trisilylamine adsorbed on bare W(110), molecular adsorbate, areal density 0.88 nm⁻²
functional: vdW-DF2
remark: partly dissociated, with a bond stretched by over 18%; at best metastable, as a reacted form is lower in r2SCAN+rVV10
minimum Si-W distance between adsorbate Si and surface W: 2.59 Å